First-principles data

[DFT-r2SCAN] Ru2Ir9Ni (P4/mmm, tetragonal), neutral nickel-on-ruthenium antisite defect, 48-atom host supercell: D(E) averaged from about 0.4 eV below to about 0.4 eV above E_F = 0.997 states/eV per atom